Compound & Symmetry & Case & Functional & Remark & Result \\
\hline
Cl in place of one Mo atom 0.6 Å below the Si-terminated Mo3Si(110) surface & - & Cl relaxes off the site & r²SCAN+rVV10 on rescaled rev-vdW-DF2 geometries & the same calculation in rev-vdW-DF2 missed its lab check on pure metals; metastable, as the impurity lies lower away from the site & E$_f$(Cl_Mo) vs. HCl(g) − 0.5 H$_2$(g) and solid Mo 1.48 eV; impurity segregation energy, E(this site) − E(same site type 4.1 Å deep) -3.15 eV \\
CH$_2$C(O)CHC(CH$_2$)O(ads) on PtSi(011) (b < a < c setting) with outermost Si layer & - & - & rev-vdW-DF2 & - & net atoms-in-molecules (AIM) charge of the adsorbate -1.96 e; adsorption-induced work function change at a coverage of one adsorbate per 1.58 nm² -0.34 eV; highest harmonic wavenumber of the adsorbate 3147 cm^-1 \\
3R-molybdenum disulphide & #160 & C$_{\mathrm{i}}$, using elemental reference phases for the atomic chemical potentials & DFT-HSE06 & a lower state may be missing; not checked against measurements & formation energy (E$_F$ = E$_g$/2) 4.09 eV; thermodynamically stable charge state at E$_F$ = E$_{VBM}$ + E$_g$/2 0.00 e; E$_{form}$ at the VBM (q = 0) 4.09 eV \\
Si(111), with one OH on each top Si atom & - & etch step (*Si)3Si(OH) + HCl(g) → (*Si)3SiCl + H2O(g) (HCl replacing OH), 1.15 nm² cell & rev-vdW-DF2//r²SCAN+rVV10 & r2SCAN+rVV10 missed its lab check on barriers; a higher saddle may lie on the way; a lower path may exist; the saddle covers only a later part of the step & energy barrier measured from the path's initial state 0.54 eV; energy of the transition state with respect to the infinitely separated reactants -0.03 eV \\